Computed values

## Zn diffusion in bulk Mo
DFT-PBEsol results
remark: the same calculation in r2SCAN missed its lab check
migration energy of the Zn–vacancy pair on Mo sites: 1.36 eV